Computed values

formula; symmetry; case; method; remark; result
cubic cobalt metal; Fm-3m; loosely packed step along the [11-2] direction on the (111) facet, unreconstructed monolayer-high step modeled by a (354) vicinal slab with 9.8 Å terraces, at the Co site having 8 neighbors within a radius of 2.94 Å; DFT-PBEsol; -; "z − z_bulk (z along the outward normal of the vicinal surface) -0.09 Å; average change from bulk in the lengths of bonds to neighboring atoms -1.6 %; centre of gravity of the occupied d states referenced to the Fermi energy -2.03 eV; magnetic moment on the atom 1.73 μB"
the reaction Co(tmeda)Cl2* → Co(CH3N(CH3)CH2CHN(CH3)CH3)Cl2* + H* on Si-terminated CoSi2(111) precovered with 8.1 H per nm²; -; 1.49 nm² cell, tmeda: tetramethylethylenediamine; harmonic transition-state theory on r²SCAN+rVV10//rev-vdW-DF2; "the same calculation in rev-vdW-DF2 missed its lab check on clean surfaces' barriers; an adsorbed state may be short-lived; it may split as it lands; the layer has a lower arrangement that the search missed; the barrier may be too low, as DFT didn't follow the whole path; may be too fast, as any rise to the separated fragments isn't counted"; "log10(kf/s⁻¹) at 200 °C -5.9; log10(kf/s⁻¹) at 300 °C -2.3; log10(kf/s⁻¹) at 400 °C 0.2"
α-cristobalite SiO2(101) surface with 4.9 single silanol groups per nm²; -; "C atom (in C8H23OSb2Si2; bonded to 2 H, O and C) of the adsorbed product of the step O-Sb(OEt)2* + Sb(SiMe3)3 → O-Sb(OEt)(Sb(SiMe3)2)* + SiMe3(OEt) (earlier: Sb(OEt)3 binds at O-H and loses OEt as EtOH), adsorbed at a surface density of 0.61 × 10¹⁴ per cm²"; r²SCAN on r²SCAN+rVV10 geometries; "the product may have lower forms; less sure, as electrons probably drifted into a level that the hole pulls down"; "Q_Bader of C (final state, incl. core-hole charge) -0.56 e; increase in the adsorbate's Bader electron population with the core hole (an overestimate of the charge transfer) 0.09"
tungsten(IV) selenide; -; PKA on the W sublattice, 2H polytype, 6-fold Se-coordinated, 150-atom supercell at 0 K, r2SCAN+rVV10 lattice constants, recoil ~3° off a bond axis, pointing away from that neighbour, 42° from the nearest bond direction, 47° from the c axis, impact parameter 1.4 Å to the Se atom 3.9 Å ahead, single trajectory at a 24.8 eV recoil; PBEsol on r²SCAN geometries; not checked against measurements; trajectory's peak potential energy above that of the defect-free crystal 18.58 eV
otherwise clean Si(001)-2×1 with a top layer of Ge; -; "reaction AsH* → As* + H* (decomposition of an adsorbed fragment; the group's H moves to a surface Ge atom that is bonded to its site) bridging neighbouring atoms of two dimers in one row (Ge and Ge), 2.36 nm² supercell"; transition-state theory on HSE06-D3(BJ)//r²SCAN+rVV10; r2SCAN+rVV10 missed its lab check on barriers; "log₁₀[k(400 °C)/s⁻¹] for the barrier-crossing step 4.7; log₁₀[k(600 °C)/s⁻¹] for the barrier-crossing step 6.6; log₁₀[k(800 °C)/s⁻¹] for the barrier-crossing step 7.7; log₁₀[k(1000 °C)/s⁻¹] for the barrier-crossing step 8.5"
zircon-type ZrSiO4; -; La-for-Zr substitution, charge 0, spin 1/2, about C1 symmetry, nucleus: O with 1 Si at 1.64 Å and 2 Zr at 2.14 to 2.28 Å, 2.72 Å from the atom with the most spin; PBEsol on HSE06 geometries; the defect's images may have set the spin's place; "¹⁷O isotropic hyperfine coupling constant -4.19 MHz; anisotropic part b of the ¹⁷O hyperfine interaction (A∥ = a_iso + 2b) -2.51 MHz; ¹⁷O NQCC 2.91 MHz; Voronoi atomic spin population ρ 0.014 electrons"
4H-carborundum; P6_3mc; Cd-for-Si substitution, 4H, Si(h) site, charge state +1, 3 unpaired electrons, free-carrier scattering neglected, directionally averaged; HSE06 (partly with r²SCAN force constants) + T-matrix and Boltzmann transport; "the same calculation in r2SCAN missed its lab check on dopants that give free carriers; the defect's scattering is probably a little low; leaves out scattering by the defect's spin or reorientation; from a small supercell, whose images affect the defect strongly"; "threshold defect concentration (10% decrease in lattice thermal conductivity κ_lat, 300 K) 1.3e+18 cm^-3; threshold defect concentration (50% decrease in lattice thermal conductivity κ_lat, 300 K) 3.8e+19 cm^-3"
indium zinc oxide (amorphous, 5 In per 1 Zn); -; "O atom (bonded to 4 In; 2.73 Å from the defect) at an O vacancy holding one H (charge +1; as H on metal; the missing O was bonded to 3 In and 1 Zn; nearest metals In at 2.1 Å, In at 2.2 Å, In at 2.6 Å, Zn at 3.3 Å and In at 3.4 Å)"; HSE06 on r²SCAN geometries; "such values missed their lab check; a learned potential made the glass"; C_Q (e²qQ/h) of ¹⁷O 1.87 MHz
HfZrO4; Pc; Al on Zr's site next to C on O's site, polar orthorhombic phase, Hf and Zr in alternate (001) planes, charge +3, at a 3-fold site of O, C1 symmetry, local vibrational mode: the 3rd highest of 3; PBEsol at r²SCAN's lattice; "its lab check passed, but had no case like this; may lie within the host's longitudinal optical band"; ω_harm 784 cm-1
monoclinic HfO2; P21/c; In on Hf's site next to interstitial H, net spin 1 μB at charge -1 and 0 μB at charge -2, in a metastable form at charge -1; DFT-r2SCAN; "one charge is never the lowest (negative U); the pair isn't bound at some charges; such energies were too low in their lab check"; "vertical optical emission energy, conduction band to defect, charge -1 before capture 0.33 eV; vertical optical transition energy for electron ionization at q = -2 3.91 eV"
Ge diffusion along the Σ7 (21-30)[0001] symmetric tilt grain boundary in hcp Ru; -; -; RPBE; the same calculation in r2SCAN missed its lab check; "Q along [0001] (formation + migration) 2.15 eV; Q along [4-510] (formation + migration) 3.25 eV"
H/Si(100)-(2×1) at 1 ML coverage (one H on each dimerized Si); -; "band of the Mo-N stretch of N bonded to two C and Mo (mixed with the skeletal bend at Mo bonded to three N and Si; symmetric N-C stretch of CH3 bonded to N; one mode per cell) at the reacting site after the step Si-H* + Mo(NtBu)2(NMe2)2 → Si-Mo(NtBu)2(NMe2)* + HNMe2, cell area 1.2 nm²"; DFT-PBEsol; "not checked against measurements; the product may have lower forms; rough, from few k-points"; in-plane IR intensity per cell (x + y) 29 km/mol
indium gallium oxide (amorphous, 2 In per 1 Ga); -; Ga atom (bonded to 5 O at 1.83 to 2.09 Å), pristine, quenched model 4; HSE06 on r²SCAN geometries; "such values missed their lab check; a learned potential made the glass"; ⁷¹Ga quadrupolar coupling constant C_Q 13.2 MHz
hydrogenated amorphous silicon (a-Si:H) containing 10% hydrogen (H12Si108 supercell); -; reaction Si-Si + CH3OH → Si-OCH3 + H-Si of one molecule with one Si-Si bond, bond length 2.29 Å at one typical site, Si under attack bonded to 2 H and 2 Si, leaving Si to 4 Si, inclined 101°, 103° and 132° to the bond; PBE0-D3(BJ) on r²SCAN+rVV10 geometries; "barely checked against measurements; a learned potential made the glass; other bonds change too; some cells of the glass have a lower form; probably about 0.2 eV too low, to judge by coupled cluster on molecules; the highest of 2 saddles; the attacked bond doesn't fully break; a higher saddle may lie on the way"; E(TS) − E(free molecule) − E(empty glass) 2.56 eV
intact Si–O bond close to the SiO2/polar-face Al0.25Ga0.75N interface; -; 1.6 Å into the amorphous SiO2 from interface 1, the metal face, (0001), of Al0.25Ga0.75N against SiO2, total charge 0, reaction: Si-O + H2O → Si-OH + H-O; RPBE; "one path at one site in one model; may include a change elsewhere in the stack; not checked against measurements"; "energy change from the isolated neutral site and gaseous H2O to the initial state -0.25 eV; energy of the transition state with respect to the neutral site plus free H2O 1.60 eV; final-state energy relative to the isolated neutral site and gas-phase H2O -1.44 eV"
hexagonal tantalum(III) nitride; P-62m; additional atom of gallium, kick-out configuration on an N site; DFT-r2SCAN; -; "q_Bader(Ga) -0.48 e; Ga magnetic moment 0 μB; relaxation volume 19.0 Å³; closest Ga-N contact 1.99 Å; closest Ga-Ta contact 2.33 Å"